formula	system	theory	remark	result
unimolecular decomposition of isolated In(CF₃)⁺ to CF₃ and In⁺	-	ωB97M-V//ωB97X-D3(BJ)	not checked against measurements	dissociation energy at 0 K 0.16 eV
*CHCCHCC → *CCCHCC + *H on the Al/Ni-terminated NiAl(110) facet	-	r2SCAN+rVV10//rev-vdW-DF2	the same calculation in rev-vdW-DF2 missed its lab check	activation barrier from the adsorbed reactant 0.91 eV
B at the Σ9 (221)[11̄0] symmetric tilt boundary in body-centred cubic Mo	1.12 solutes per nm² of boundary	r²SCAN	this method missed its lab check	segregation energy from its most stable site in bulk Mo (negative if bound) (most stable site) -2.95 eV
gas-phase ion-pair formation e⁻ + In(CH2SiMe3)Cl2 → In(CH2SiMe3)Cl⁺ + Cl⁻ + e⁻	-	B2GP-PLYP-D3(BJ)//ωB97X-D3(BJ)	not checked against measurements	thermochemical threshold energy at 0 K 6.96 eV